Simulation summary

At the r2SCAN meta-GGA level, K4Nb20WO55 (#83) (remark: with most of the surface rearranged) shows a mean surface energy of the equilibrium morphology of 0.26 J/m^2, a proportion of the equilibrium particle surface occupied by the dominant facet type of 83 %, a flatness of the equilibrium crystal habit of 1, a Wulff shape elongation of 2.57, an ECS sphericity of 0.76 and an energy of formation for a particle 5 nanometres in size of -2.735 eV per atom. According to DFT (PBEsol), YDS (#54) has a mean surface energy of the equilibrium morphology of 0.63 J/m^2, a proportion of the equilibrium particle surface occupied by the dominant facet type of 46 %, a flatness of the equilibrium crystal habit of 1.64, a Wulff shape elongation of 1.04, an ECS sphericity of 0.78 and an energy of formation for a particle 5 nanometres in size of -3.160 eV per atom. According to r²SCAN+rVV10, Cs2Mo6Se3S3 (#147) has a mean surface energy of the equilibrium morphology of 0.39 J/m^2, a proportion of the equilibrium particle surface occupied by the dominant facet type of 81 %, a flatness of the equilibrium crystal habit of 1, a Wulff shape elongation of 3.74, an ECS sphericity of 0.77 and an energy of formation for a particle 5 nanometres in size of -0.819 eV per atom. At the r2SCAN meta-GGA level, Al2TaV3O13 (#12) shows a mean surface energy of the equilibrium morphology of 0.32 J/m^2, a proportion of the equilibrium particle surface occupied by the dominant facet type of 63 %, a flatness of the equilibrium crystal habit of 2.89, a Wulff shape elongation of 1.3, an ECS sphericity of 0.69 and an energy of formation for a particle 5 nanometres in size of -2.749 eV per atom. At the r²SCAN+rVV10 level, gold (#194) shows a mean surface energy of the equilibrium morphology of 1.02 J/m^2, a proportion of the equilibrium particle surface occupied by the dominant facet type of 57 %, a flatness of the equilibrium crystal habit of 1, a Wulff shape elongation of 1.23, an ECS sphericity of 0.93 and an energy of formation for a particle 5 nanometres in size of 0.260 eV per atom. In the lab, Au (Fm-3m) shows a mean surface energy of 1.39 J/m² (polycrystal). According to r2SCAN meta-GGA, zirconium oxide (#61) (face: (4 1 1)) has a mean surface energy of the equilibrium morphology of 1.30 J/m^2, a flatness of the equilibrium crystal habit of 1, a Wulff shape elongation of 1.02, an ECS sphericity of 0.92 and an energy of formation for a particle 5 nanometres in size of -3.611 eV per atom. In experiments on ZrO2 (amorphous), the mean surface energy is 0.7 J/m² (surface enthalpy, derived from calorimetric data). According to r²SCAN+rVV10, tellurium(IV) oxide (#13) has a mean surface energy of the equilibrium morphology of 0.30 J/m^2, a flatness of the equilibrium crystal habit of 1.18, a Wulff shape elongation of 1.24 and an energy of formation for a particle 5 nanometres in size of -1.018 eV per atom. At the r²SCAN+D4 level, BiPtTe (#156) shows a mean surface energy of the equilibrium morphology of 0.59 J/m^2, a proportion of the equilibrium particle surface occupied by the dominant facet type of 42 %, a flatness of the equilibrium crystal habit of 1.82, a Wulff shape elongation of 1, an ECS sphericity of 0.87 and an energy of formation for a particle 5 nanometres in size of -0.229 eV per atom. At the r2SCAN meta-GGA level, NbGeSb (P4/nmm) shows a mean surface energy of the equilibrium morphology of 1.26 J/m^2, a proportion of the equilibrium particle surface occupied by the dominant facet type of 26 %, a flatness of the equilibrium crystal habit of 1.39, a Wulff shape elongation of 1, an ECS sphericity of 0.93 and an energy of formation for a particle 5 nanometres in size of -0.177 eV per atom. At the r2SCAN meta-GGA level, RbKCuVSe4 (#22) shows a mean surface energy of the equilibrium morphology of 0.20 J/m^2, a proportion of the equilibrium particle surface occupied by the dominant facet type of 43 %, a flatness of the equilibrium crystal habit of 1.3, a Wulff shape elongation of 3, an ECS sphericity of 0.77 and an energy of formation for a particle 5 nanometres in size of -1.015 eV per atom. According to r²SCAN+rVV10, Hf2Si2SbTe (#129) has a mean surface energy of the equilibrium morphology of 0.55 J/m^2, a proportion of the equilibrium particle surface occupied by the dominant facet type of 74 %, a flatness of the equilibrium crystal habit of 5.55, a Wulff shape elongation of 1, an ECS sphericity of 0.58 and an energy of formation for a particle 5 nanometres in size of -0.538 eV per atom. According to r2SCAN meta-GGA, Ba3RuO5 (#123) has a mean surface energy of the equilibrium morphology of 0.62 J/m^2, a proportion of the equilibrium particle surface occupied by the dominant facet type of 44 %, a flatness of the equilibrium crystal habit of 1.44, a Wulff shape elongation of 1 and an energy of formation for a particle 5 nanometres in size of -2.306 eV per atom.